Computed values

crystal, symmetry, case, theory, remark, result
VHf2Se2S4, C2/m, -, PBEsol+DMFT, -, largest lasting moment of a d shell in the paramagnet 1.132 μB; largest instantaneous moment of a d shell 1.960 μB; mass enhancement of the quasiparticles 2.022
IrCo, R3m, "iron at the cobalt position (Fe_Co) (site 4 of 4), with 25% iron", PBEsol+DMFT, not the ground state, largest lasting moment of a d shell in the paramagnet 1.381 μB; largest instantaneous moment of a d shell 2.241 μB